Computed values

When BaCu3S3 [Pm-3n] is calculated with r²SCAN, the permittivity at 633 nm (ε1) is 4.4 and the permittivity at 633 nm (ε2) is 0.45. When ordered Hf₀.₂₅Ti₀.₇₅ [P6₃/mmc] is calculated with r²SCAN, the permittivity at 633 nm (ε1) is 2.0 and the permittivity at 633 nm (ε2) is 27.